Calculated properties

Q: What does optB86b-vdW give for a bilayer of α-In2Se3 (fourfold side up) on α-In2Se3 (fourfold side down) sliding from AbBcA BaCcB to AbBcA CbAaC stacking (under a vertical pressure of 0.5 GPa, sites lettered from the bottom, anions in capitals) (remark: not checked against measurements; a layer's own planes slip at some shifts, so it may keep its form only by symmetry; sensitive to the choice of valence shells; a change to the β form may be easier than sliding)?
A: The interlayer sliding barrier is 30.17 meV per unit cell and the area-normalized sliding barrier is 2.127 meV Å⁻².